We ran LAK on r2SCAN geometries on an O atom (bonded to 1 In, 1 Ga and 2 Zn; 3.06 Å from the defect) at an O vacancy (charge 0; the missing O was bonded to 2 In, 1 Ga and 1 Zn; nearest metals Ga at 1.6 Å, In at 1.9 Å, Zn at 2.3 Å, In at 2.7 Å and Ga at 3.0 Å) in amorphous In-Ga-Zn-O (In:Ga:Zn = 1:1:2) (remark: such values missed their lab check; a learned potential made the glass; includes a lasting rearrangement of the glass) and found that its NQCC C_Q for ¹⁷O is 2.98 MHz. When an O atom (bonded to 2 In and 2 Zn; 3.44 Å from the defect) at interstitial H (charge +1; as a hydroxyl; nearest metals Zn at 2.6 Å, In at 2.6 Å, Ga at 2.6 Å, In at 2.7 Å and Zn at 2.8 Å) in non-crystalline InGaZnO4 is calculated with HSE06 on r2SCAN geometries (remark: such values missed their lab check; a learned potential made the glass; includes a lasting rearrangement of the glass; the sign means little, as η is near 1), the NQCC C_Q for ¹⁷O is -3.37 MHz.